Simulation summary

[DFT-LDA] Ni3Cu7 (C2/m, #12), (110) facet, 10.2 Å slab: DOS within ~0.2 eV of E_F = 0.752 states/eV per atom